When CaPt2Ga5 (space group Immm) is calculated with r2SCAN, the elastic tensor component C11 is 123 GPa, the elastic tensor component C12 is 77.1 GPa, the elastic tensor component C13 is 51.7 GPa, the elastic tensor component C22 is 142 GPa, the elastic tensor component C23 is 78.5 GPa and the elastic tensor component C33 is 168 GPa.

We ran r2SCAN on Mg2PdAu (space group P4/mmm) and found that its hyperbolic bandwidth is 0.00 eV and its average interband contribution to Im(ε) in the 800–2500 nm range is 34.

When Ni12GaAs3 (space group P4/mmm) is calculated with r2SCAN, the maximum ρλ over the transport axes is 29.6 ×10⁻¹⁶ Ω m².

We ran r2SCAN on La2RuIr3Sb4 (space group P-4m2) and found that its reflectance dip wavelength is 720 nm and its dip reflectance is 45 %.

We ran r2SCAN on SrMg5Ni2 (space group Immm) and found that its Fermi-level density of states is 0.63 per eV per atom.

When Sr3OTe2 (space group C2/c) is calculated with r2SCAN+rVV10, the effective mass of electrons at an angle of 21° to the normal of the (100) plane is 0.56 m0, the effective electron mass at 2° to the [10−1] direction is 0.84 m0 and the conduction-band effective mass along b is 3.1 m0.

We ran HSE06 on RbFe(SeO4)2 (space group P321) and found that its theoretical energy band gap is 3.6 eV.

When Li3Y2AlS6 (space group C2/m) is calculated with HSE06, the theoretical smallest direct gap is 3.25 eV and the theoretical SOC-corrected band gap is 2.83 eV.